Simulation summary

Co<sub>3</sub>Ru<sub>7</sub> in C2/m, monoclinic / WC (remark: doubtful: it includes the strain energy of another functional's geometry) / formation enthalpy 0.15 eV per atom
CoPt<sub>5</sub> in Amm2, orthorhombic / EAM (force field) / lowest q = 0 optical phonon frequency ν<sub>opt</sub> (minus sign if imaginary) 55.58 1/cm
CoRu3Cu4 in P4mm / DFT-r2SCAN / formation enthalpy 0.19 eV per atom
Mg<sub>6</sub>TiS<sub>8</sub> in Fm-3m, cubic / DFT-HSE06 / atomic volume 18.4 A^3/atom
VCr<sub>2</sub>CoRh<sub>4</sub> in I4/mmm, tetragonal / DFT-PBEsol (remark: doubtful: the k-mesh, or the interpolation on it, may be too coarse) / total magnetic moment per atom 0.17 μB per atom
K2ScTlBr6 in R3 / PET-MAD-S 1.6+D3(BJ) (machine-learned potential) / elastic stiffness constant C<sub>44</sub> 8.13 GPa / Hill-averaged Poisson ratio 0.350 / longitudinal acoustic velocity (polycrystalline average) 2.392 km/s / transverse elastic wave velocity in the polycrystal 1.148 km/s / Debye temperature from elastic constants 117.3 K
CaC<sub>2</sub>N<sub>2</sub>S<sub>2</sub> in C2/c, monoclinic / DFT-r2SCAN / theoretical minimum direct band gap 3.980 eV
CsMg<sub>3</sub>CdAs<sub>3</sub> in Pmm2, orthorhombic / DFT-PBEsol / bulk modulus K 29 GPa